Simulation summary

We ran GGA-PBEsol on BaPbZrHfO6 (space group Pmmm) and found that its calculated density is 8.256 g cm⁻³, its mean NN distance is 2.241 angstrom, its a-axis lattice constant is 4.150 angstrom, its b is 5.866 angstrom, its cell parameter along the c axis is 5.867 angstrom and its average Hf-site bond length (6 nearest neighbors) is 2.067 angstrom.
We ran LAK on CuGe2 (space group I4/mmm) (remark: doubtful: it includes the strain energy of another functional's geometry) and found that its E_f is 0.5 eV per atom.
We ran GGA-PBEsol on MnRh (space group Pm-3m) (-2% biaxial strain parallel to (001)) and found that its calculated density is 9.988 g cm⁻³, its mean NN distance is 2.575 angstrom, its d_min(Rh–first shell) is 2.575 angstrom, its longest center-to-vertex distance in the Rh coordination polyhedron is 2.575 angstrom and its perpendicular strain ε_⊥ along the (001) normal is 2.469 %.
When a two-dimensional structure of zirconium diselenide is calculated with GGA-PBE, the ionization potential (IP) is 5.7 eV.
We ran DFT-LDA on zinc oxide (space group P4/nmm) (remark: doubtful) and found that its density of states within about 0.2 eV of the Fermi energy is 0.051 states/eV per atom.
We ran PBE+U on CaPrCr2O6 (space group Pmn21) and found that its E_f is -2.9 eV per atom.
We ran r²SCAN on a two-dimensional structure of magnesium alanate (biaxial in-plane strain ε = +1%) and found that its E_vac − E_CBM is 2.9 eV.
We ran PBE+D3(BJ) on Mo4S5SeTe2 (space group P3m1) (at 4 GPa) and found that its volume strain ε_V is -5.813 %.